Y<sub>2</sub>Ge [P-62m] (compare: mixture) was studied in RPBE, where its RPBE equilibrium volume equals 26.68 A^3/atom, its energy of formation E<sub>f</sub> at the RPBE level equals -0.651 eV atom⁻¹ and its largest magnetic moment on any atom in GGA-RPBE equals 0.48 μB.

Within r2SCAN+rVV10, InSb2Te [P4/mmm] is found to have a shear modulus G of 25 GPa and a modulus of elasticity in tension of 66 GPa.

Within DFT-r2SCAN, Tl2SrO4 [Pnma] is found to have a mass density of 9.15 g/cc, an E<sub>hull</sub> (compound itself excluded from the hull) of -32 meV/atom and a cohesive energy per atom of 3.96 eV atom⁻¹.

Within DFT-r2SCAN, Ruddlesden-Popper Ba<sub>2</sub>PbO<sub>4</sub> is found to have a mass density of 7.29 g/cc, an E<sub>hull</sub> (compound itself excluded from the hull) of -23 meV/atom and a cohesive energy per atom of 4.82 eV atom⁻¹. When Ba2PbO4 (I4/mmm) is measured, the density is 7.34 g/cm³ (tetragonal).